PET-OMat-S+D3(BJ) (machine-learned potential) gives alpha-quartz SiO2 [P3121] (+2% biaxial strain in the (0001) plane, other dimensions held) a lowest optical phonon at the zone centre (negative if imaginary) of 121.1 cm⁻¹.

DFT-r2SCAN gives WS3 [P4/nmm, No. 129] a lowest optical phonon at the zone centre (negative if imaginary) of -114.9 cm⁻¹.

DFT (LDA) gives In4Se3S [Pm-3m] a lowest optical phonon at the zone centre (negative if imaginary) of 36.82 cm⁻¹.

PET-OMat-S (machine-learned potential) predicts that Mg3SeTe2 [C222, No. 21] has a lowest optical phonon at the zone centre (negative if imaginary) of 34.78 cm⁻¹.

PBE+D3 predicts that Al3P2As [P3m1, No. 156] has a lowest optical phonon at the zone centre (negative if imaginary) of 78.66 cm⁻¹.

DFT-PBEsol gives InGa2AlP4 [Amm2, No. 38] ((100) in-plane biaxial strain of -1%) a lowest optical phonon at the zone centre (negative if imaginary) of 59.26 cm⁻¹, a mean electronic relative permittivity of 10.16 and a long-wavelength refractive index (mean over directions) of 3.188.

PET-OMat-S (machine-learned potential) predicts that TiFe6Si6 [P6/mmm] has a lowest optical phonon at the zone centre (negative if imaginary) of 141.0 cm⁻¹.

DFT-PBE predicts that TiGeO4 [P21/c, No. 14] has a lowest optical phonon at the zone centre (negative if imaginary) of -30.72 cm⁻¹, a mean electronic relative permittivity of 6.262 and a long-wavelength refractive index (mean over directions) of 2.502.

PBE+D3(BJ) gives SrBiS2F [P4/nmm, No. 129] a lowest optical phonon at the zone centre (negative if imaginary) of 20.29 cm⁻¹.

MACE-MPA-0 (machine-learned potential) gives La2AlRuSe6 [P4/mmm, No. 123] a lowest optical phonon at the zone centre (negative if imaginary) of -122.9 cm⁻¹.

DFT-PBE predicts that GaAlAsBi [Pmm2] has a lowest optical phonon at the zone centre (negative if imaginary) of 53.91 cm⁻¹.

PET-OMat-S (machine-learned potential) gives Ga4PAs2Sb [Cm, No. 8] a lowest optical phonon at the zone centre (negative if imaginary) of 51.59 cm⁻¹.